Pt3In4 (No. 166) was studied in the RPA on formation and cohesion (on r2SCAN's orbitals), where its atomisation energy per atom within the random phase approximation (RPA) equals 4.30 eV per atom.

Within the RPA on formation and cohesion (on r2SCAN's orbitals), PdBi (No. 194) is found to have an atomisation energy per atom within the random phase approximation (RPA) of 3.38 eV per atom and an E_f (RPA) of -0.332 eV per atom.

Within the RPA on formation and cohesion (on r2SCAN's orbitals), Sc2GeSe (No. 166) is found to have an atomisation energy per atom within the random phase approximation (RPA) of 4.88 eV per atom and an E_f (RPA) of -1.36 eV per atom.

SbI3Br2Cl6 (P-1) was studied in the RPA on formation and cohesion (on r2SCAN's orbitals), where its atomisation energy per atom within the random phase approximation (RPA) equals 1.74 eV per atom and its E_f (RPA) equals -0.44 eV per atom.

Within the RPA on formation and cohesion (on r2SCAN's orbitals), SrP (No. 189) is found to have an atomisation energy per atom within the random phase approximation (RPA) of 3.65 eV per atom and an E_f (RPA) of -1.21 eV per atom.

Within the RPA on formation and cohesion (on r2SCAN's orbitals), LiPt7 (No. 225) is found to have an atomisation energy per atom within the random phase approximation (RPA) of 5.30 eV per atom and an E_f (RPA) of -0.24 eV per atom.

rutile tantalum dioxide was studied in the RPA on formation and cohesion (on r2SCAN's orbitals), where its atomisation energy per atom within the random phase approximation (RPA) equals 7.04 eV per atom and its E_f (RPA) equals -2.71 eV per atom.

Within the RPA on formation and cohesion (on r2SCAN's orbitals), NaIrF6 (No. 148) is found to have an atomisation energy per atom within the random phase approximation (RPA) of 3.42 eV per atom and an E_f (RPA) of -1.85 eV per atom.

Mg7Hf(BO3)6 (No. 148) was studied in the RPA on formation and cohesion (on r2SCAN's orbitals), where its atomisation energy per atom within the random phase approximation (RPA) equals 5.89 eV per atom and its E_f (RPA) equals -2.96 eV per atom.

In experiments on SrCO3 (Pnma), the formation enthalpy is -1220.1 kJ/mol (298 K). calcite-type strontium carbonate was studied in the RPA on formation and cohesion (on r2SCAN's orbitals), where its atomisation energy per atom within the random phase approximation (RPA) equals 5.61 eV per atom and its E_f (RPA) equals -2.41 eV per atom.

CaGe (No. 63) was studied in the RPA on formation and cohesion (on r2SCAN's orbitals), where its atomisation energy per atom within the random phase approximation (RPA) equals 3.36 eV per atom and its E_f (RPA) equals -0.649 eV per atom.

Experiment gives Ni3Al (Pm-3m) a cohesive energy of 4.62 eV per atom (L1_2) and a formation enthalpy of -37.5 kcal/mol (L1_2). gamma′-trinickel aluminide (No. 221) was studied in the RPA on formation and cohesion (on r2SCAN's orbitals), where its atomisation energy per atom within the random phase approximation (RPA) equals 4.43 eV per atom and its E_f (RPA) equals -0.427 eV per atom.

Ba5Sb3H (I4/mcm) was studied in the RPA on formation and cohesion (on r2SCAN's orbitals), where its atomisation energy per atom within the random phase approximation (RPA) equals 3.32 eV per atom and its E_f (RPA) equals -1.16 eV per atom.

triclinic CaGe2O5 was studied in the RPA on formation and cohesion (on r2SCAN's orbitals), where its atomisation energy per atom within the random phase approximation (RPA) equals 5.04 eV per atom and its E_f (RPA) equals -2.34 eV per atom.

Within the RPA on formation and cohesion (on r2SCAN's orbitals), YPt2Zn4 (No. 136) is found to have an atomisation energy per atom within the random phase approximation (RPA) of 3.52 eV per atom and an E_f (RPA) of -0.684 eV per atom.

Within the RPA on formation and cohesion (on r2SCAN's orbitals), alpha-sodium thiophosphate is found to have an atomisation energy per atom within the random phase approximation (RPA) of 3.25 eV per atom and an E_f (RPA) of -1.09 eV per atom.

Within the RPA on formation and cohesion (on r2SCAN's orbitals), CaPd3 (No. 221) is found to have an atomisation energy per atom within the random phase approximation (RPA) of 3.57 eV per atom and an E_f (RPA) of -0.501 eV per atom.

Within the RPA on formation and cohesion (on r2SCAN's orbitals), Sr6Mg7H26 (No. 12) is found to have an atomisation energy per atom within the random phase approximation (RPA) of 2.49 eV per atom and an E_f (RPA) of -0.46 eV per atom.

In the lab, NaNbO3 (orthorhombic, Pbcm) shows a formation enthalpy of -1287 kJ/mol (298 K). ilmenite-type sodium niobate was studied in the RPA on formation and cohesion (on r2SCAN's orbitals), where its atomisation energy per atom within the random phase approximation (RPA) equals 5.72 eV per atom and its E_f (RPA) equals -2.66 eV per atom.

orthorhombic MgSiN2 (Pna21) was studied in the RPA on formation and cohesion (on r2SCAN's orbitals), where its atomisation energy per atom within the random phase approximation (RPA) equals 5.16 eV per atom and its E_f (RPA) equals -1.32 eV per atom.

tetradymite-type Sb2Te2Se (No. 166) was studied in the RPA on formation and cohesion (on r2SCAN's orbitals), where its atomisation energy per atom within the random phase approximation (RPA) equals 2.63 eV per atom and its E_f (RPA) equals -0.18 eV per atom.

Within the RPA on formation and cohesion (on r2SCAN's orbitals), K2NiF4-type Ba2ZrO4 is found to have an atomisation energy per atom within the random phase approximation (RPA) of 6.16 eV per atom.

In experiments on Mg(NH3)2Cl2 (Cmmm), the formation enthalpy is -895.3 kJ/mol, or -0.8436 eV/atom (single crystal). Mg(NH3)2Cl2 (Imma) was studied in the RPA on formation and cohesion (on r2SCAN's orbitals), where its atomisation energy per atom within the random phase approximation (RPA) equals 3.35 eV per atom and its E_f (RPA) equals -0.88 eV per atom.

Within the RPA on formation and cohesion (on r2SCAN's orbitals), ZrTi3As2 (I4mm) is found to have an atomisation energy per atom within the random phase approximation (RPA) of 5.17 eV per atom.